* delta-NTi, (110) surface, 7.4 Å slab: WC (remark: doubtful: it includes the strain energy of another functional's geometry) surface formation energy 3.19 J/m²
* CdSnTe₂ (R3̄m), (112̄0) surface, 6.7 Å slab: optB86b-vdW (remark: doubtful: it includes the strain energy of another functional's geometry) surface formation energy 0.54 J/m²
* CrPtTe₂ (P3̄m1), (112̄0) surface, 4.2 Å slab: WC (remark: doubtful: it includes the strain energy of another functional's geometry) surface formation energy 0.39 J/m²
* ordered Hg₀.₅Zn₀.₅Se₀.₅Te₀.₅ (R3m), (112̄0) surface, 6.4 Å slab: DFT (LDA) surface formation energy 0.27 J/m²
* CNa (I4₁/acd), (110) surface, 11.8 Å slab: CHGNet 0.3.0 (machine-learned potential) surface formation energy 0.34 J/m²
* N₅Sc₄Y (C2/m), (100) surface, 18.6 Å slab: DFT-PBE (remark: doubtful: it includes the strain energy of another functional's geometry) surface formation energy 3.01 J/m²
* NbO₄W (Cmmm), (010) surface, 14.1 Å slab: RPBE (remark: doubtful: it includes the strain energy of another functional's geometry) surface formation energy 0.78 J/m²
* Ga3AlN4 (P3m1), (11-20) surface, 6.4 Å film: DFT-PBEsol (remark: doubtful: it includes the strain energy of another functional's geometry) surface formation energy 2.02 J/m²
* WC-type NbN (P-6m2), (11-20) surface, 4.4 Å film: DFT (LDA) (remark: doubtful: it includes the strain energy of another functional's geometry) surface formation energy 3.36 J/m²
* AuCrO₂ (R3̄m), (112̄0) surface, 4.6 Å slab: DFT-PBE surface formation energy 1.25 J/m²
* ordered PbS₀.₅Se₀.₅ (R3̄m), (112̄0) surface, 6.5 Å slab: DFT-PBEsol (remark: doubtful: it includes the strain energy of another functional's geometry) surface formation energy 0.63 J/m²
* NbP (I4₁md), (110) surface, 8.2 Å slab: DFT-PBE (remark: doubtful: it includes the strain energy of another functional's geometry) surface formation energy 2.21 J/m²
* AlN (F-43m), (110) surface, 13.8 Å film: PBE+D3(BJ) (remark: doubtful: it includes the strain energy of another functional's geometry) surface formation energy 2.79 J/m²
* AuPt (R3̄m), (101̄0) surface, 6.5 Å slab: PET-MAD-S 1.6 (machine-learned potential) surface formation energy 1.40 J/m²
* Ag₃Au (P6₃/mmc), (0001) surface, 9.4 Å slab: DFT-PBEsol surface formation energy 0.95 J/m²
* HfMoN2 (P-6m2), (11-20) surface, 8.9 Å film: BLYP (remark: doubtful: it includes the strain energy of another functional's geometry) surface formation energy 0.88 J/m²
* HfTi₂ (C2/m), (100) surface, 10.6 Å slab: MACE-MPA-0 (machine-learned potential) surface formation energy 1.95 J/m²
* fluorite-type CoSi2 (Fm-3m), (111) surface, 6.1 Å film: PW91 (remark: doubtful: it includes the strain energy of another functional's geometry) surface formation energy 1.38 J/m²
* CoPdSi₂ (P2₁), (001) surface, 13.8 Å slab: DFT-PBE (remark: doubtful: it includes the strain energy of another functional's geometry) surface formation energy 1.09 J/m²
* AlB2-type TiB2 (P6/mmm), (11-20) surface, 9.1 Å film: PET-OMAD-S (machine-learned potential) surface formation energy 4.03 J/m²
* PtSeTe (P3m1), (112̄0) surface, 9.8 Å slab: DFT-PBEsol surface formation energy 0.94 J/m²
* D022 NbPd₃, (100) surface, 7.8 Å slab: DFT-r2SCAN (remark: doubtful: it includes the strain energy of another functional's geometry) surface formation energy 2.21 J/m²
* CdBe4S3Se2 (R3m), (11-20) surface, 3.6 Å film: PET-OMAD-S (machine-learned potential) surface formation energy 0.36 J/m²
* ordered Ba₀.₅Sr₀.₅HfO₃ (I4̄2m), (100) surface, 5.8 Å slab: DFT-PBEsol surface formation energy 1.13 J/m²
* GeMoSi (I4mm), (110) surface, 4.6 Å slab: DFT-PBE (remark: doubtful: it includes the strain energy of another functional's geometry) surface formation energy 1.81 J/m²
* CoHfNiSi₂ (C2/m), (010) surface, 3.7 Å slab: MACE-MPA-0 (machine-learned potential) surface formation energy 2.18 J/m²
* PdAu (R-3m), (11-20) surface, 5.6 Å film: PET-OMat-S (machine-learned potential) surface formation energy 1.27 J/m²
* C₂LiMo (R3̄m), (112̄0) surface, 4.6 Å slab: DFT-r2SCAN surface formation energy 1.67 J/m²
* rocksalt OSr, (110) surface, 7.2 Å slab: SevenNet-0+D3(BJ) (machine-learned potential) surface formation energy 1.26 J/m²
* AlBNP (P3m1), (112̄0) surface, 9.5 Å slab: MS2 (remark: doubtful: it includes the strain energy of another functional's geometry) surface formation energy 1.40 J/m²
* AlMn₂Zn (P4/mmm), (110) surface, 3.8 Å slab: DFT (LDA) (remark: doubtful: it includes the strain energy of another functional's geometry) surface formation energy 2.54 J/m²
* δ-AuSn (P6₃/mmc), (112̄0) surface, 8.6 Å slab: PET-OMat-S (machine-learned potential) surface formation energy 0.60 J/m²